{"compound": "the gas-phase reaction Ru(C2H5)Cp(CO)2 + SiF(OH)(OSiH3)2 → Ru(OSiF(OSiH3)2)Cp(CO)2 + C2H6", "system": "second reactant: a molecular model of a silanol beside a fluoride; surface modeled: silica", "method": "transition-state theory with Eckart tunneling on PW6B95-D3(BJ)//ωB97X-D3(BJ)", "remark": "not checked against measurements; one step's saddle wasn't found in DFT", "log₁₀ of the rate coefficient in cm³ molecule⁻¹ s⁻¹ at 100 °C in the high-pressure limit": -33.3, "log₁₀ of the rate coefficient in cm³ molecule⁻¹ s⁻¹ at 200 °C in the high-pressure limit": -30.0, "log₁₀ of the rate coefficient in cm³ molecule⁻¹ s⁻¹ at 300 °C in the high-pressure limit": -27.7, "log₁₀ of the rate coefficient in cm³ molecule⁻¹ s⁻¹ at 400 °C in the high-pressure limit": -26.1}
{"compound": "the gas-phase protolysis ZrCl4 + CH3SH → Zr(CH3S)Cl3 + HCl", "method": "transition-state theory with Eckart tunneling on CCSD(T)//ωB97X-D3(BJ)", "remark": "the same calculation in ωB97M-V missed its lab check on rates; its basis overbinds saddles with such heavy atoms, so the barrier is probably too low", "log₁₀ of the rate coefficient in cm³ molecule⁻¹ s⁻¹ at 100 °C in the high-pressure limit": -22.2, "log₁₀ of the rate coefficient in cm³ molecule⁻¹ s⁻¹ at 200 °C in the high-pressure limit": -20.3, "log₁₀ of the rate coefficient in cm³ molecule⁻¹ s⁻¹ at 300 °C in the high-pressure limit": -19.1, "log₁₀ of the rate coefficient in cm³ molecule⁻¹ s⁻¹ at 400 °C in the high-pressure limit": -18.2}
{"compound": "reaction of GeCl₂(NH₂)₂ with NH₃ to form GeCl(NH₂)₃ and HCl in the gas phase", "method": "transition-state theory with Eckart tunneling on CCSD(T)//ωB97X-D3(BJ)", "remark": "the same calculation in ωB97M-V missed its lab check on rates; its basis overbinds saddles with such heavy atoms, so the barrier is probably too low", "log₁₀ of the rate coefficient in cm³ molecule⁻¹ s⁻¹ at 100 °C in the high-pressure limit": -17.6, "log₁₀ of the rate coefficient in cm³ molecule⁻¹ s⁻¹ at 200 °C in the high-pressure limit": -16.8, "log₁₀ of the rate coefficient in cm³ molecule⁻¹ s⁻¹ at 300 °C in the high-pressure limit": -16.3, "log₁₀ of the rate coefficient in cm³ molecule⁻¹ s⁻¹ at 400 °C in the high-pressure limit": -15.9}
{"compound": "gas-phase reaction of TiBr₄ with CH₃C(O)OH to form Ti(CH₃C(O)O)Br₃ by proton transfer and HBr elimination", "method": "transition-state theory with Eckart tunneling on PW6B95-D3(BJ)//ωB97X-D3(BJ)", "remark": "the same calculation in ωB97M-V missed its lab check on rates", "log₁₀ of the rate coefficient in cm³ molecule⁻¹ s⁻¹ at 100 °C in the high-pressure limit": -15.9, "log₁₀ of the rate coefficient in cm³ molecule⁻¹ s⁻¹ at 200 °C in the high-pressure limit": -15.5, "log₁₀ of the rate coefficient in cm³ molecule⁻¹ s⁻¹ at 300 °C in the high-pressure limit": -15.2, "log₁₀ of the rate coefficient in cm³ molecule⁻¹ s⁻¹ at 400 °C in the high-pressure limit": -15.0}